Calculated properties

gas-phase reaction [Ba(OEt)2]2 → 2 Ba(OEt)2; a collision-limit estimate on ωB97M-V//PBE0-D3(BJ) (remark: not checked against measurements); upper limit of log10 k∞ (k∞ in s⁻¹) at 200 °C: -3.0; upper limit of log10 k∞ (k∞ in s⁻¹) at 300 °C: 1.2; upper limit of log10 k∞ (k∞ in s⁻¹) at 400 °C: 4.0